First-principles data

r2SCAN+rVV10 predicts that the etch step (*CH2)2(*O)SiF + H(g) → (*CH2)2SiF• + *OH (H• breaking the Si-O back bond, from the O side; CH2 in place of two of the site's O neighbours) on α-cristobalite SiO2(101) with 4.9 single silanols per nm² (1.63 nm² cell) has a highest occupied level of the slab relative to the vacuum level before reaction of -7.67 eV, a lowest unoccupied level of the slab relative to the vacuum level before reaction of -1.38 eV and a change Δp in the outward component of the cell's electric dipole moment from the starting surface to the activated complex of -0.04 e Å.
r2SCAN+rVV10 gives the etch step (*N)2(*NH)SiCl + Cl2(g) → (*N)(*NH)SiCl2 + *NCl (Cl2 breaking the Si-N back bond (to *N)) on NH2/NH-terminated β-Si3N4(0001) (6.0 NH2/nm², 6.0 NH/nm²) (simulation cell of 1.50 nm²) a highest occupied level of the slab relative to the vacuum level before reaction of -4.51 eV, a lowest unoccupied level of the slab relative to the vacuum level before reaction of -0.60 eV and a change in outward dipole moment per cell from the initial surface to the adsorbed products of -0.42 e Å.
r2SCAN+rVV10 gives the etch step (*Ge)GeCl3 + H(g) → *Ge• + GeHCl3(g) (H• breaking the last Ge-Ge back bond; once the site has reacted with 2 Cl2) on Cl-terminated Si0.5Ge0.5(100)-(2×1) with one Cl per dimer atom (at a site with one Ge that starts bonded to Cl at 2.17, Cl at 2.17, Cl at 2.19 and Ge at 2.57 Å, whose 2.57 Å bond breaks, 1.22 nm² cell) (remark: includes the strain of a crowded layer; its k-points omit Γ, so the gap may be too wide; may include the relief of strain in an etched pit; one random arrangement of the alloy) a highest occupied energy level of the slab relative to vacuum after the reaction step and removal of any gaseous product of -5.83 eV and a lowest unoccupied energy level of the slab relative to vacuum after the reaction step and removal of any gaseous product of -5.03 eV.
r2SCAN+rVV10 predicts that the etch step (*O)(*Si)(*SiF)SiF + F2(g) → (*O)(*SiF)SiF2 + *SiF (F2 breaking the Si-Si back bond; O inserted in one of its back bonds) on (2×1) Si(100) with one fluorine atom chemisorbed on each atom of the surface dimers (simulation cell of 1.18 nm²) (remark: its k-points omit Γ, so the gap may be too wide) has a highest occupied level of the slab relative to the vacuum level before reaction of -6.86 eV, a lowest unoccupied level of the slab relative to the vacuum level before reaction of -5.20 eV, a highest occupied energy level of the slab relative to vacuum after the reaction step and removal of any gaseous product of -6.84 eV and a lowest unoccupied energy level of the slab relative to vacuum after the reaction step and removal of any gaseous product of -5.23 eV.
r2SCAN+rVV10 gives the etch step (*Ge)Ge(OH)3 + H2O(g) + NH3(g) → *GeH + Ge(OH)4(g) + NH3(g) (H2O breaking the last Ge-Ge back bond, with NH3 as the proton's relay; once the site has reacted with 2 H2O) on Ge(111), with one H on each top Ge atom (1.25 nm² cell) (remark: its k-points omit Γ, so the gap may be too wide) a highest occupied level of the slab relative to the vacuum level before reaction of -4.72 eV and a lowest unoccupied level of the slab relative to the vacuum level before reaction of -3.22 eV.